Simulation summary

Within r²SCAN, FeNi2Au [#129] (remark: the magnetic order is undecided) is found to have a largest local moment of 3.01 μB, a μ0M of 0.97 T, an abs((N_↑ − N_↓)/(N_↑ + N_↓)) at EF of 52 % and an energy change from FM to the most stable non-FM ordering of 3 meV per magnetic atom.